At the DD-PBE0 level, single hydrogen atom at an oxygen vacancy site in a-InGaZnO$_{4}$ (mean over sites, Fermi level at the conduction band minimum, against ½O2 and ½H2) (remark: a learned potential made the glass; not checked against measurements) shows an E$_{form}$, charge state +1 of 3.52 eV.
According to optB88-vdW//rev-vdW-DF2, tetragonal Mo$_{2}$B (remark: not checked against measurements) has an enthalpy of formation of -0.28 eV atom⁻¹. Experimentally, it has a formation enthalpy of -106.8 kJ/mol (tetragonal).